DFT results

formula	case	method	remark	result
hydroxylated (101) face of α-cristobalite (SiO2) bearing 4.9 Q³ silanols per nm²	etch step (*CH2)Si(CH3)3 + HF(g) → *CH3 + SiF(CH3)3(g) (HF breaking the last Si-C back bond), lateral cell size: 1.63 nm²	RPBE//r²SCAN+rVV10	not checked against measurements	binding energy of the reactant to the surface (negative if bound) -0.44 eV; E_rxn (non-interacting products minus non-interacting reactants) -1.71 eV; reaction energy E_rxn (separated reactants to separated products, best of the sites sampled) -1.73 eV; reaction energy from separated reactants to adsorbed products -1.63 eV; desorption energy E_des of the volatile product -0.08 eV
beta-Si3N4 (0001) surface, 6.0 NH2/nm² + 6.0 NH/nm²	reaction N-H* + Cu(hfac)2 → N-Cu(hfac)* + Hhfac (first ligand exchange), 1.50 nm² simulation cell	HSE06-D3(BJ)//r²SCAN+rVV10	not checked against measurements	binding energy before reaction (negative if bound) -1.44 eV; reaction energy with both reactants and products at infinite separation 0.52 eV; E_rxn at the most stable site found (separated products vs. separated reactants) -0.32 eV; reaction energy from separated reactants to adsorbed products, before desorption 0.07 eV; desorption energy of the gas-phase product 0.45 eV
otherwise H-passivated Si(110) surface	reaction SiH3CH3(g) → SiH3* + CH3* (dissociative adsorption) at two top atoms that face each other across a trough (bare Si and bare Si), 1.25 nm² simulation cell	HSE06-D3(BJ)//r²SCAN+rVV10	not checked against measurements	binding energy before reaction (negative if bound) -0.35 eV; energy of the product relative to the separated reactants -2.39 eV
fluorinated m-HfO2(-111) with 18.3 F/nm²	etch step HBr(g) → Br (on 1 Hf) + H (on 1 O), with the surface's Hf-F and Hf-F formed, and O-Hf and Hf-F parted (HBr splitting its H-Br bond, starting over Hf and O), in-plane supercell area: 1.31 nm2	r²SCAN+rVV10	not checked against measurements; the surface is metastable, as it has a lower form	initial-state adsorption energy E_ads (negative values indicate binding) -0.35 eV; E(product) − E(separated reactants) 0.58 eV
unpassivated Ge(100) p(2×2) surface with buckled dimers	reaction Ti(NMe2)4 → Ti(NMe2)3* + NMe2* (dissociative adsorption), 1.28 nm² simulation cell	rev-vdW-DF2//r²SCAN+rVV10	not checked against measurements; a more strongly bound state lies off this path	binding energy before reaction (negative if bound) -1.40 eV